r2SCAN+U gives ZnMnGeO4 (Pnma) a computed band gap of 1.77 eV.
r2SCAN+SOC gives Ba3ScTe5 (P63/mcm, No. 193) (remark: The undoped crystal's own electrons and holes change the coefficient by 10 μV/K or more up to 10²⁰ per cm³ at 300 K, up to 10²¹ at 600 K and up to 10²¹ at 900 K, and the second set's often at heavier doping and lower temperature too. Those values, of which some even have their sign reversed, hang on the overlap, and on giving electrons and holes the same relaxation time. r2SCAN can close a real gap. HSE06 gives these bands no gap) a undoped Seebeck coefficient (a, 300 K) of -63 μV/K, a undoped Seebeck coefficient (a, 600 K) of -64 μV/K, a undoped Seebeck coefficient (a, 900 K) of -55 μV/K, a undoped Seebeck coefficient (c, 300 K) of -4 μV/K, a undoped Seebeck coefficient (c, 600 K) of 0 μV/K and a undoped Seebeck coefficient (c, 900 K) of 4 μV/K.